Computed values

According to DFT (r2SCAN), Al₃Fe₅ in Cmmm, #65 (ε_[001] = -0.75%, uniaxial) (remark: doubtful: it relaxed to a cell whose proportions differ from the given one's by over 8%) has a magnetization M of 1.49 μB/atom.
At the MACE-MPA-0 (machine-learned potential) level, Ag₅Pt in P-62m, #189 shows a ΔH_f of 0.00 eV/atom.
At the HSE06+D3 level, C₁₀H₂Br₂O₂S₂ in C2/c, #15 shows a calculated min. direct gap of 1.779 eV and a hole effective mass (harmonic mean over directions) of 2.379 m_e.
At the DFT-PBEsol level, ClH₃K₂Pd in Amm2, #38 shows an average volume per atom of 18.6 Å³/atom.
According to DFT (r2SCAN), Al₃As₃GaSb in P3m1, #156 ((0001)-plane biaxial strain: +1.2%) has a calculated E_g of 0.27 eV.
According to DD-r²SCANH, ZnB2C8N8 in P-3m1 has a calculated E_g of 9.56 eV.
According to PET-OMat-S (machine-learned potential), CaPb₂SrTe₄ in Imma, #74 (Imma ordered phase, 46% dissimilar pairs) has a ΔH_f of -1.04 eV/atom.
According to r²SCAN+D3(BJ), MoSe₄Te₄W₃ in Cm, #8 has a calculated E_g of 1.00 eV.
At the hybrid DFT (HSE06) level, ZrNb2Mn in P4/mmm (remark: doubtful: it includes the strain energy of another functional's geometry) shows a ΔH_f of 0.40 eV/atom.
At the DFT-PBEsol level, Al₂Cu₄GaInS₈ in Amm2, #38 (ε_[100] = +2%, uniaxial) shows a calculated E_g of 0.55 eV.
At the PBEsol+SOC level, ClPrS in P4/nmm, #129 (applied [110]–[001] shear of +2.4%) shows a magnetization M of 0.65 μB/atom.
At the DFT-PBEsol level, nickel digermanide in Cmce, #64 (+2% equibiaxial strain in (010), other strain components zero) shows a density of states N(E) averaged over approximately E_F ± 0.4 eV of 0.385 states/eV per atom and a ⟨σ_∥⟩ (tension positive) of 5.473 GPa.
At the rigid-ion Morse (force field) level, GeO₈Si₃ in Cmmm, #65 shows an average volume per atom of 8.6 Å³/atom.
At the hybrid DFT (HSE06) level, AuGe₄Rb₃ in Pmmn, #59 (lattice parameters set to Cs₃AuGe₄ values) shows a calculated E_g of 1.35 eV.
According to SCAN+rVV10, Cu₂Se₂TeTi in Imm2, #44 ((001)-plane biaxial strain: -1.5%) has an effective mass of electrons of 1.05 m_e.
According to MACE-MPA-0 (machine-learned potential), CoHfScZn in P4mm, #99 has an isotropic shear modulus μ (Hill approximation) of 44.34 GPa, an aggregate Young's modulus Y (VRH) of 114.3 GPa, an elastic modulus C11 of 144.7 GPa, an elastic modulus C12 of 61.32 GPa, an elastic modulus C13 of 66.37 GPa and an elastic modulus C33 of 136.9 GPa.